Computed values

compound, method, remark, ΔE_elec of reaction [eV], reaction free energy at 200 °C with each gas at 1 bar [eV], reaction free energy at 300 °C with each gas at 1 bar [eV], reaction free energy at 400 °C with each gas at 1 bar [eV]
reaction 2 RuH2(PF3)4(g) + 3 SiH4(g) → Ru2Si3(s) + 8 PF3(g) + 8 H2(g), RPBE//rev-vdW-DF2, "this method missed its lab check, putting depositions too far uphill", 0.34, -7.52, -9.00, -10.47